Relaxed structures from a DFT study of Al on Zr's site next to C on O's site in ZrO2 (P21/c)

They can include metastable forms and reference structures, such as a clean host or a free molecule. Learned potentials proposed many of the starting structures, and made any amorphous part.

A periodic cell (AlCO95Zr47, charge +3), relaxed in r2SCAN:
144
Lattice="-4.2817 -10.4501 -5.2588 4.2817 -10.4501 5.2588 -11.1779 5.2251 5.2588" pbc="T T T"
Zr -3.383 -10.244 -3.719
O -4.948 -9.114 -2.724
O -4.476 -11.817 -2.514
O -4.473 -6.578 -2.493
O -2.579 -14.742 -1.84
O -7.786 -9.579 -1.799
O -2.624 -9.55 -1.813
O -2.634 -4.401 -1.788
Zr -6.077 -10.691 -1.568
Zr -6.066 -5.426 -1.53
Zr -3.801 -13.297 -1.102
Zr -3.814 -8.056 -1.095
Zr -8.972 -8.047 -1.106
O -2.033 -17.392 -0.807
O -7.252 -12.223 -0.845
O -12.421 -6.957 -0.792
O -2.096 -7.006 -0.766
O -7.245 -6.933 -0.789
O -2.175 -12.04 -0.631
O -0.25 -19.627 -0.102
O -5.376 -14.402 -0.122
O -0.253 -14.362 -0.11
O -10.522 -9.183 -0.129
O -5.428 -9.185 -0.108
O -0.23 -9.179 -0.109
O -10.597 -3.999 -0.123
O -0.234 -3.971 -0.105
O -5.414 -3.922 -0.13
O -4.96 -11.73 0.079
O -10.071 -6.502 0.104
O -4.911 -6.492 0.128
O -8.208 -3.462 0.734
O -3.024 -13.965 0.791
O -8.188 -8.697 0.829
O -13.371 -3.513 0.802
O -3.076 -3.483 0.831
O -3.05 -8.856 0.915
Zr -1.302 -18.064 1.132
Zr -6.542 -12.875 1.082
Zr -1.267 -12.908 1.071
Zr -1.331 -7.656 1.137
Zr -11.643 -7.622 1.101
Zr -6.508 -7.568 1.1
Zr -11.667 -2.404 1.119
Zr -6.456 -2.388 1.113
Zr -1.319 -2.415 1.102
Zr -4.397 -10.277 1.374
Zr -4.243 -15.46 1.518
Zr 0.918 -15.477 1.54
Zr -9.391 -10.226 1.506
Zr 0.942 -10.231 1.478
Zr -9.417 -4.986 1.507
Zr -4.245 -5.006 1.528
Zr 0.914 -5.009 1.523
Zr -4.215 0.246 1.542
O -2.51 -16.53 1.826
O -7.637 -11.276 1.783
O -7.697 -6.072 1.804
O -2.527 -6.115 1.802
O -7.686 -0.923 1.798
O -2.5 -0.862 1.789
O -12.865 -6.163 1.879
O -2.829 -11.566 2.187
O -5.877 -14.373 2.493
O -0.66 -14.335 2.52
O -0.641 -9.151 2.546
O -10.954 -9.1 2.513
O -10.993 -3.876 2.511
O -0.675 -3.91 2.519
O -5.843 -3.844 2.502
O -5.825 1.341 2.485
O -5.539 -9.128 2.627
O -5.349 -17.033 2.724
O -10.472 -11.785 2.734
O -5.396 -11.822 2.733
O -0.138 -11.782 2.709
O -10.496 -6.554 2.738
O -0.191 -6.575 2.743
O -5.406 -6.529 2.746
O -5.34 -1.336 2.716
O -10.502 -1.339 2.752
O -8.653 -14.811 3.418
O -3.513 -14.752 3.417
C -2.526 -11.369 3.446
O -8.621 -9.554 3.436
O -8.664 -4.31 3.417
O -8.611 0.93 3.356
O -3.534 -4.401 3.468
O 1.533 -9.694 3.554
Zr -6.955 -15.963 3.702
Zr -12.038 -10.65 3.714
Zr -12.08 -5.432 3.736
Zr -6.976 -5.399 3.726
Zr -1.778 -5.443 3.711
Zr -6.922 -0.214 3.708
Zr -6.944 -10.687 3.753
Zr -12.078 -0.243 3.761
Al -0.843 -10.482 3.864
Zr -4.857 -13.373 4.115
Zr -9.815 -8.035 4.134
Zr -4.708 -2.832 4.147
Zr -9.849 -13.293 4.157
Zr 0.497 -13.311 4.153
Zr 0.54 -7.962 4.178
Zr -9.846 -2.801 4.163
Zr -9.851 2.376 4.151
O -3.104 -12.086 4.315
Zr -4.796 -7.893 4.26
O -2.936 -7.084 4.341
O -8.108 -12.199 4.435
O 2.233 -12.247 4.423
O -8.1 -6.952 4.451
O -8.123 -1.698 4.458
O -0.971 -9.188 5.124
O -6.298 -9.175 5.172
O -6.279 -3.968 5.15
O -0.573 -11.688 5.319
O -10.905 -11.695 5.372
O -5.792 -11.744 5.366
O -10.927 -6.496 5.353
O -5.786 -6.506 5.383
O -0.656 -6.492 5.357
O -10.948 -1.283 5.39
O -5.771 -1.271 5.355
O -10.937 3.954 5.378
O -3.859 -8.871 5.873
O -9.06 1.689 6.032
O -9.115 -8.7 6.093
O 1.244 -8.643 6.134
O -9.081 -3.465 6.093
O -3.966 -3.491 6.078
Zr -2.191 -7.672 6.314
Zr -7.4 -7.64 6.404
Zr -7.347 -2.374 6.363
Zr -5.13 -10.252 6.774
Zr -5.146 -5.002 6.815
O -3.435 -6.195 7.034
O -8.553 -11.347 7.095
O -8.52 -6.062 7.068
O -8.543 -0.885 7.103
O -6.71 -9.127 7.787
O -6.72 -3.875 7.794
O -6.231 -6.579 8.009
Zr -7.804 -5.449 9.022

A periodic cell (AlCO95Zr47, charge +2, net moment 1 μB), relaxed in r2SCAN:
144
Lattice="-4.2817 -10.4501 -5.2588 4.2817 -10.4501 5.2588 -11.1779 5.2251 5.2588" pbc="T T T"
Zr -3.383 -10.242 -3.716
O -4.947 -9.114 -2.719
O -4.481 -11.809 -2.506
O -4.471 -6.577 -2.486
O -2.58 -14.735 -1.859
O -7.781 -9.576 -1.804
O -2.62 -9.551 -1.809
O -2.635 -4.37 -1.792
Zr -6.065 -10.682 -1.538
Zr -6.068 -5.438 -1.524
Zr -3.807 -13.299 -1.097
Zr -8.966 -8.052 -1.103
Zr -3.819 -8.066 -1.079
O -2.052 -17.362 -0.784
O -7.254 -12.21 -0.838
O -12.42 -6.951 -0.795
O -2.101 -6.996 -0.762
O -7.236 -6.95 -0.785
O -2.167 -12.061 -0.653
O -0.243 -19.628 -0.104
O -5.386 -14.403 -0.126
O -0.243 -14.377 -0.113
O -10.525 -9.183 -0.131
O -5.403 -9.191 -0.088
O -0.232 -9.181 -0.1
O -10.594 -3.997 -0.118
O -0.24 -3.964 -0.108
O -5.41 -3.926 -0.139
O -4.949 -11.734 0.107
O -10.07 -6.505 0.11
O -4.911 -6.494 0.134
O -8.21 -3.474 0.738
O -3.013 -14.015 0.761
O -8.189 -8.709 0.828
O -13.369 -3.52 0.802
O -3.088 -3.464 0.825
O -3.035 -8.839 0.924
Zr -1.302 -18.062 1.134
Zr -6.534 -12.867 1.087
Zr -1.298 -12.884 1.104
Zr -11.645 -7.62 1.101
Zr -6.488 -7.598 1.11
Zr -1.332 -7.643 1.14
Zr -11.667 -2.404 1.122
Zr -6.484 -2.368 1.07
Zr -1.329 -2.403 1.105
Zr -4.243 -15.467 1.516
Zr 0.912 -15.468 1.539
Zr -4.32 -10.306 1.463
Zr -9.398 -10.226 1.509
Zr 0.939 -10.228 1.5
Zr -9.414 -4.992 1.51
Zr -4.253 -4.993 1.521
Zr 0.911 -5.005 1.522
Zr -4.218 0.238 1.535
O -2.516 -16.555 1.84
O -7.667 -11.297 1.796
O -7.694 -6.089 1.804
O -2.524 -6.098 1.799
O -7.699 -0.918 1.808
O -2.508 -0.866 1.804
O -12.864 -6.16 1.877
O -2.809 -11.659 2.098
O -5.867 -14.375 2.489
O -0.659 -14.324 2.516
O -10.961 -9.097 2.509
O -10.991 -3.879 2.517
O -0.679 -3.902 2.517
O -5.845 -3.839 2.485
O -5.823 1.337 2.483
O -5.591 -9.117 2.617
O -0.632 -9.135 2.562
O -5.353 -17.041 2.731
O -10.485 -11.784 2.739
O -5.426 -11.834 2.741
O -0.18 -11.737 2.736
O -10.5 -6.555 2.747
O -0.191 -6.567 2.747
O -5.392 -6.532 2.746
O -5.346 -1.333 2.707
O -10.509 -1.338 2.758
O -8.648 -14.806 3.414
O -3.517 -14.784 3.418
C -2.767 -11.179 3.401
O -8.629 -9.551 3.436
O -8.657 -4.311 3.41
O -8.617 0.925 3.367
O 1.631 -9.603 3.489
O -3.533 -4.391 3.461
Zr -6.946 -15.95 3.706
Zr -12.046 -10.647 3.722
Zr -12.08 -5.438 3.746
Zr -6.966 -5.407 3.715
Zr -1.78 -5.444 3.713
Zr -6.923 -0.217 3.707
Zr -6.95 -10.689 3.753
Al -1.022 -10.463 3.843
Zr -12.09 -0.238 3.761
Zr -4.825 -13.362 4.116
Zr 0.475 -13.28 4.146
Zr -9.826 -8.04 4.144
Zr -4.709 -2.829 4.136
Zr -9.849 2.377 4.149
Zr -9.849 -13.293 4.156
Zr 0.543 -7.98 4.172
Zr -4.782 -7.928 4.242
Zr -9.847 -2.809 4.162
O -3.161 -12.077 4.314
O -2.933 -7.086 4.34
O -8.125 -12.192 4.446
O 2.206 -12.205 4.437
O -8.106 -6.946 4.455
O -8.127 -1.699 4.456
O -0.98 -9.179 5.123
O -6.275 -3.971 5.138
O -6.295 -9.181 5.168
O -0.64 -11.67 5.301
O -10.908 -11.705 5.38
O -5.817 -11.741 5.379
O -10.935 -6.501 5.374
O -5.774 -6.517 5.37
O -0.657 -6.492 5.361
O -10.948 -1.28 5.389
O -5.778 -1.273 5.354
O -10.937 3.952 5.381
O -3.875 -8.841 5.912
O -9.06 1.69 6.027
O -9.101 -8.711 6.086
O 1.255 -8.67 6.112
O -9.072 -3.481 6.069
O -3.961 -3.494 6.066
Zr -2.191 -7.667 6.319
Zr -7.39 -7.637 6.393
Zr -7.352 -2.377 6.36
Zr -5.137 -10.252 6.774
Zr -5.134 -5.001 6.8
O -3.423 -6.179 7.032
O -8.562 -11.349 7.103
O -8.533 -6.087 7.076
O -8.553 -0.895 7.102
O -6.711 -9.123 7.785
O -6.706 -3.876 7.781
O -6.224 -6.578 8.001
Zr -7.791 -5.446 9.011

A periodic cell (AlCO95Zr47, charge +1), relaxed in r2SCAN:
144
Lattice="-4.2817 -10.4501 -5.2588 4.2817 -10.4501 5.2588 -11.1779 5.2251 5.2588" pbc="T T T"
Zr -3.383 -10.24 -3.714
O -4.945 -9.113 -2.719
O -4.479 -11.804 -2.501
O -4.471 -6.576 -2.485
O -2.591 -14.746 -1.849
O -7.784 -9.577 -1.803
O -2.619 -9.555 -1.804
O -2.634 -4.362 -1.793
Zr -6.056 -10.674 -1.516
Zr -6.067 -5.442 -1.523
Zr -3.812 -13.293 -1.089
Zr -8.963 -8.053 -1.102
Zr -3.824 -8.074 -1.066
O -2.055 -17.364 -0.783
O -7.258 -12.204 -0.839
O -12.414 -6.95 -0.801
O -7.238 -6.952 -0.791
O -2.1 -6.993 -0.766
O -2.15 -12.084 -0.68
O -0.24 -19.63 -0.106
O -5.39 -14.413 -0.127
O -0.236 -14.386 -0.113
O -10.531 -9.182 -0.131
O -5.415 -9.177 -0.095
O -0.234 -9.182 -0.097
O -10.589 -3.989 -0.114
O -0.241 -3.963 -0.108
O -5.409 -3.924 -0.146
O -4.945 -11.746 0.118
O -10.069 -6.502 0.112
O -4.912 -6.487 0.133
O -8.205 -3.478 0.74
O -3.025 -14.001 0.776
O -8.199 -8.705 0.829
O -13.371 -3.521 0.802
O -3.09 -3.456 0.825
O -3.048 -8.801 0.922
Zr -6.503 -2.342 1.037
Zr -1.301 -18.061 1.134
Zr -6.53 -12.865 1.087
Zr -1.316 -12.856 1.131
Zr -11.644 -7.617 1.1
Zr -6.474 -7.619 1.111
Zr -1.341 -7.642 1.142
Zr -11.666 -2.405 1.119
Zr -1.331 -2.397 1.109
Zr -4.246 -15.466 1.516
Zr 0.909 -15.463 1.537
Zr -4.27 -10.333 1.541
Zr -9.403 -10.225 1.511
Zr 0.935 -10.228 1.512
Zr -9.407 -4.992 1.511
Zr -4.26 -4.986 1.518
Zr 0.906 -5.005 1.526
Zr -4.218 0.234 1.534
O -2.513 -16.555 1.836
O -7.69 -11.305 1.795
O -7.688 -6.093 1.802
O -2.519 -6.083 1.795
O -7.71 -0.914 1.824
O -2.506 -0.864 1.81
O -12.858 -6.15 1.869
O -2.731 -11.588 2.058
O -5.86 -14.381 2.485
O -0.657 -14.317 2.513
O -10.97 -9.095 2.509
O -10.988 -3.88 2.519
O -0.681 -3.895 2.518
O -5.844 -3.836 2.476
O -5.824 1.337 2.484
O -5.657 -9.107 2.609
O -0.62 -9.128 2.563
O -5.35 -17.042 2.735
O -5.462 -11.857 2.734
O -10.494 -11.786 2.74
O -10.5 -6.556 2.75
O -5.377 -6.542 2.742
O -5.35 -1.329 2.703
O -0.174 -11.728 2.753
O -0.192 -6.565 2.751
O -10.511 -1.34 2.762
O -8.646 -14.807 3.411
O -3.506 -14.785 3.416
C -2.906 -10.964 3.398
O -8.641 -9.555 3.439
O -8.652 -4.315 3.41
O -8.625 0.918 3.382
O 1.663 -9.582 3.475
O -3.534 -4.389 3.461
Zr -6.935 -15.935 3.709
Zr -6.952 -10.689 3.747
Zr -12.051 -10.646 3.729
Zr -12.079 -5.441 3.749
Zr -6.953 -5.419 3.707
Zr -1.783 -5.448 3.715
Zr -6.924 -0.218 3.709
Al -1.1 -10.475 3.836
Zr -12.094 -0.238 3.761
Zr -4.789 -13.337 4.117
Zr 0.469 -13.271 4.145
Zr -4.712 -2.828 4.129
Zr -9.848 -13.295 4.152
Zr -9.833 -8.044 4.151
Zr -4.763 -7.981 4.214
Zr 0.538 -7.994 4.171
Zr -9.847 -2.815 4.163
Zr -9.846 2.378 4.151
O -3.231 -12.002 4.334
O -2.925 -7.095 4.335
O -8.137 -12.192 4.446
O 2.206 -12.195 4.442
O -8.108 -6.944 4.454
O -8.128 -1.703 4.458
O -0.974 -9.181 5.129
O -6.274 -3.976 5.131
O -6.292 -9.186 5.167
O -0.656 -11.671 5.3
O -10.909 -11.71 5.382
O -5.841 -11.734 5.387
O -10.936 -6.5 5.384
O -5.76 -6.531 5.357
O -0.653 -6.495 5.364
O -10.947 -1.279 5.391
O -5.783 -1.274 5.353
O -10.933 3.952 5.383
O -3.885 -8.824 5.94
O -9.065 1.699 6.036
O -9.093 -8.713 6.085
O 1.262 -8.678 6.11
O -9.07 -3.486 6.065
O -3.963 -3.496 6.059
Zr -2.191 -7.667 6.32
Zr -7.379 -7.634 6.383
Zr -7.355 -2.38 6.36
Zr -5.142 -10.252 6.773
Zr -5.126 -5.008 6.786
O -3.411 -6.168 7.028
O -8.563 -11.346 7.103
O -8.531 -6.094 7.077
O -8.555 -0.893 7.098
O -6.709 -9.121 7.783
O -6.699 -3.88 7.773
O -6.217 -6.579 7.997
Zr -7.785 -5.447 9.006
